Calculations on Zr2TiCo3Cu6 (space group Fmmm, #69) (ε_biax = +1.6% in the (001) plane, all other strains zero) with PET-OMat-S (machine-learned potential) yield an energy relative to the unstrained cell of 6.779 meV/atom and a mean in-plane stress, positive in tension of 4.910 GPa.
Calculations on CeAgCd2 (space group Pm-3m, #221) with PBEsol yield a density of states within about 0.4 eV of the Fermi level of 2.488 states/eV per atom, a spin polarisation near the Fermi level of 56.28 %, a largest spin moment on one atom of 1.130 μB and an energy relative to the Fm-3m order of 53.66 meV/atom.